First-principles data

DFT (LDA) predicts that a neutral oxygen vacancy (VO) (site 3 of 4) in lead selenate (PbSeO4) (space group #14) (24-atom simulation cell, with respect to the elemental phases) (remark: doubtful: it includes the strain energy of another functional's geometry) has a formation enthalpy of 1.20 eV. DFT-PBEsol predicts that a neutral oxygen vacancy (VO) in antiperovskite rubidium auride oxide (40-atom simulation cell, with respect to the elemental phases) (remark: doubtful) has a formation enthalpy of 2.23 eV. vdW-DF2 predicts that a neutral rhodium-on-sodium antisite defect (RhNa) in sodium rhodium selenide NaRhSe2 (space group #166) (28-atom simulation cell, with respect to the elemental phases) (remark: doubtful: it includes the strain energy of another functional's geometry) has a formation enthalpy of 2.64 eV. SevenNet-0 (machine-learned potential) predicts that a neutral niobium vacancy (VNb) in Ti2NbPd9 intermetallic (space group #123) (48-atom simulation cell, with respect to the elemental phases) has a formation enthalpy of 1.55 eV. OFR2 gives a neutral aluminum-on-ruthenium antisite defect (AlRu) (next to 8 Al, 3 Ni and 3 Ru) in Ru2CoNi3Al6 intermetallic (space group #156) (48-atom simulation cell, with respect to the elemental phases) (remark: doubtful: it includes the strain energy of another functional's geometry) a formation enthalpy of 0.89 eV. DFT-HSE06 predicts that a neutral native titanium interstitial (Ti_i) in titanium silver sulfide Ti3AgS6 (space group #163) (40-atom simulation cell, with respect to the elemental phases) (remark: doubtful: it includes the strain energy of another functional's geometry) has a formation enthalpy of -0.88 eV. DFT-HSE06 predicts that a neutral Ga-on-Te antisite (next to 1 Au and 2 Ga) in AuGa5Te8 (space group P-42m) (28-atom cell, from the pure elements) (remark: doubtful: it includes the strain energy of another functional's geometry) has a formation enthalpy of 1.68 eV. SG4 gives a neutral tin vacancy (VSn) (4-fold site) in Ca2Pt4ZnSn3 intermetallic (space group #115) (30-atom simulation cell, with respect to the elemental phases) (remark: doubtful: it includes the strain energy of another functional's geometry) a formation enthalpy of 2.30 eV.